{"formula": "ScV2Ga4", "sg": "I4/mmm", "case": "(101) surface, 4.0 Å film", "xc": "PBEsol", "vacuum work function [eV]": 4.64}
{"formula": "AuZr2B2", "sg": "Cmmm", "case": "(110) face, film thickness 9.1 Å", "xc": "r²SCAN+SOC", "vacuum work function [eV]": 3.31}
{"formula": "SnSr2Sb2", "sg": "P4/mbm", "case": "(100) face, film thickness 8.2 Å", "xc": "MS-B86bl", "vacuum work function [eV]": 2.52}
{"formula": "TiTaNbIr", "sg": "F-43m", "case": "(110) surface, 13.4 Å film", "xc": "PBEsol", "vacuum work function [eV]": 4.48}
{"formula": "ZnHfMg", "sg": "P4/nmm", "case": "(100) face, film thickness 4.8 Å", "xc": "r²SCAN", "vacuum work function [eV]": 3.49}
{"formula": "ReMoS3Te", "sg": "Pmn21", "case": "nanosheet, 4 monolayers", "xc": "r²SCAN+D3(BJ)-ATM", "remark": "doubtful", "vacuum work function [eV]": 4.48}
{"formula": "Au3Ag3Ga", "sg": "P63/m", "case": "(10-10) surface, 13.1 Å film", "xc": "PBEsol", "vacuum work function [eV]": 4.71}
{"formula": "Au3Sr", "sg": "R-3m", "case": "(10-10) face, film thickness 12.1 Å", "xc": "r²SCAN+SOC", "vacuum work function [eV]": 3.78}